According to r2SCAN+U, F11 Fe2 Rb7 [C2/m] has a net moment of 0.0 μB/atom.
According to r2SCAN+rVV10, PaF5 [P4/nbm] has a net moment of 0.0 μB/atom.